Computed values

Task: estimate the PBEsol result for tetragonal Al<sub>6</sub>P<sub>2</sub>As<sub>3</sub>Sb (P-4m2).
Answer: frequency of the lowest Γ-point optical mode (negative values denote imaginary frequencies) 54.47 cm-1

Task: estimate the HISS result for orthorhombic VZr<sub>2</sub>C<sub>3</sub> (Immm) (at the lattice parameters of Zr<sub>2</sub>TiC<sub>3</sub>).
Answer: computed VBM–CBM gap 0.00 eV